Computed values

ScNiGa$_2$ contact on Ge(110) by r²SCAN with HSE06 band edges (remark: this method failed its lab check) → electron barrier 0.38 eV, hole barrier 0.27 eV